compound, symmetry, method, remark, WTi2S6–WHf2S6 mixing energy (P-31m endmembers as reference) [meV atom⁻¹]
TiHfWS6, #149, OFR2, doubtful, -3.847